Calculations on CH3CH2O on Cl/Ru(0001) at an Cl precoverage of 5.9 atoms/nm² (1.02 nm² cell) with r²SCAN+rVV10//rev-vdW-DF2 (remark: the same calculation in rev-vdW-DF2 missed its lab check on clean surfaces) yield a reaction energy to form it from the gases CH4, H2O and H2 of 1.21 eV and a weakening of adsorption relative to the clean surface (positive if weaker) of 0.49 eV.

Calculations on an O vacancy near the interface of Hf0.5Zr0.5O2/SiO2 on Si(001) (0.2 Å into the Si from interface 4, the lower (001) face of Si against SiO2, at a site bonded to 2 Si, Fermi level at the VBM of Si, against O2 molecules) with HISS (remark: one site in one model; not checked against measurements) yield an E^f (q = 0) of 4.89 eV, an E^f (q = -1) of 7.85 eV and an E^f (q = -2) of 9.53 eV.

Calculations on RhCl(PF3)* on Rh(100) with r²SCAN+rVV10//rev-vdW-DF2 (remark: the same calculation in rev-vdW-DF2 missed its lab check) yield an E_f [Rh(s)/HCl(g)/HF(g)/PH3(g)/H2(g) references] of -4.19 eV.

With optB88-vdW//rev-vdW-DF2, we obtain for SiH3SiHSiH3(ads) on Si-terminated t-MoSi2(112) (F precoverage = 14.5 nm⁻²) (1.24 nm² cell) (remark: the same calculation in rev-vdW-DF2 missed its lab check on clean surfaces; the surface itself rearranges; the layer rearranges into a higher form than its reference, and a lower one may exist; the layer has a lower arrangement that the search missed; may include a further rebuilding of the surface) a ΔE_form (ref. SiH4(g) and H2(g)) of 0.14 eV and a weakening of adsorption relative to the clean surface (positive if weaker) of 1.26 eV.

Calculations on an N vacancy near the interface of Si3N4 on the polar faces of GaN (3.7 Å into the amorphous Si3N4 from interface 2, the N face, (000-1), of GaN against Si3N4, at a site bonded to 3 Si, Fermi level at the VBM of GaN, against N2 molecules) with HISS (remark: one site in one model; includes a wider rearrangement of the stack; the carrier is trapped on other atoms nearby; not converged with the cell's size; not checked against measurements) yield an E^f (q = 0) of 1.30 eV.

Calculations on Si_Al near the a-Al2O3/a-InGaZn4O7 interface (0.5 Å into the amorphous Al2O3 from interface 1, at a site bonded to 5 O, Fermi level at the VBM of amorphous InGaZn4O7, against Si and fcc Al) with r²SCAN (remark: one site in one model; not checked against measurements) yield an E^f (q = +1) of -0.37 eV.

Calculations on interstitial O near the interface of amorphous Al2O3 on amorphous InGa3Zn2O8 (0.2 Å into the amorphous Al2O3 from interface 1, bonded to 1 Ga + 1 O at charge +1, bonded to 2 Ga + 1 Zn at charge -2, Fermi level at the VBM of amorphous InGa3Zn2O8, against O2 molecules) with r²SCAN (remark: one site in one model; not checked against measurements) yield an E^f (q = +1) of -0.11 eV and an E^f (q = 0) of 0.62 eV.

Calculations on CH3CHOH on O/Mo(110) at an O precoverage of 10.7 atoms/nm² (1.12 nm² cell) with RPBE//rev-vdW-DF2 (remark: the same calculation in rev-vdW-DF2 missed its lab check on clean surfaces; the layer has a lower arrangement that the search missed) yield a reaction energy to form it from the gases CH4, H2O and H2 of 2.43 eV.

With RPBE//rev-vdW-DF2, we obtain for HCOO on acac-precovered Ir(211) (1.6 acac/nm²) (1.82 nm² cell, acac: acetylacetonate) (remark: the same calculation in rev-vdW-DF2 missed its lab check on clean surfaces; the layer rearranges into a lower form than its reference; the search may have missed a lower arrangement of the layer) a reaction energy to form it from the gases H2O, CH4 and H2 of 1.28 eV.

Calculations on Ni(Me-amd) adsorbed on Si-terminated NiSi2(111) precovered with 15.6 Ni per nm² (1.15 nm² cell, Me-amd: N,N'-dimethylacetamidinate) with r²SCAN+rVV10//rev-vdW-DF2 (remark: the same calculation in rev-vdW-DF2 missed its lab check on clean surfaces) yield a formation energy relative to Ni(s), CH4(g), NH3(g) and H2(g) of 3.87 eV and a weakening of adsorption relative to the clean surface (positive if weaker) of 1.06 eV.

Calculations on interstitial O near the interface of Al2O3 on 4H-SiC(0001) (0.4 Å into the amorphous Al2O3 from interface 2, the C face, (000-1), of 4H-SiC against Al2O3, bonded to 1 C + 2 Si at charge +2, bonded to 1 Al + 1 C at charge -2, Fermi level at the VBM of 4H-SiC, against O2 molecules) with HISS (remark: one site in one model; not checked against measurements) yield an E^f (q = +1) of -2.03 eV and an E^f (q = 0) of -2.41 eV.

With r²SCAN+rVV10//rev-vdW-DF2, we obtain for Ru(CH3C(O)CHC(CH2)O)(acac)(CO)2 adsorbed on Al/Ru-terminated RuAl(110) (acac: acetylacetonate) (remark: the same calculation in rev-vdW-DF2 missed its lab check; the slab's lower magnetic state isn't used) a formation energy relative to Ru(s), CH4(g), H2O(g) and H2(g) of 11.95 eV.

With HISS, we obtain for F at an interstitial site in amorphous In-Ga oxide (In:Ga = 1:1 at. ratio) (at a site where it rests at charge -1 as a fluoride ion, with F bonded to Ga at 2.00 Å, Ga at 2.13 Å, In at 2.31 Å, Fermi level at the conduction band minimum, against ½F2) (remark: a learned potential made the glass; not checked against measurements; one site in one model; includes a lasting rearrangement of the glass) a defect formation energy E^f[X^q] for q = -1 of -3.82 eV.

With HSE, we obtain for a-Y2O3/a-SiO2 interface with a nearby oxygen vacancy (2.7 Å into the amorphous Y2O3 from interface 1, at a site bonded to 4 Y, Fermi level at the VBM of amorphous Y2O3, against O2 molecules) (remark: one site in one model; not checked against measurements) an E^f (q = 0) of 6.29 eV and an E^f (q = -1) of 10.69 eV.

With HISS, we obtain for interstitial-type O defect near the boundary of non-crystalline HfO2 on non-crystalline InGaZnO4 (0.7 Å into the amorphous InGaZnO4 from interface 2, bonded to 1 Hf + 1 In + 1 O at charge +1, bonded to 2 Hf + 1 In at charge -2, Fermi level at the VBM of amorphous InGaZnO4, against O2 molecules) (remark: one site in one model; not checked against measurements) an E^f (q = +1) of -1.92 eV, an E^f (q = 0) of 0.11 eV and an E^f (q = -1) of 3.72 eV.

With r²SCAN, we obtain for Sb on Si's site near the interface of SiO2 on Si0.75Ge0.25(001) strained to Si (1.7 Å into the amorphous SiO2 from interface 1, at a site bonded to 4 O, Fermi level at the VBM of Si0.75Ge0.25, against rhombohedral Sb and Si) (remark: one site in one model; not checked against measurements) an E^f (q = -1) of 5.39 eV.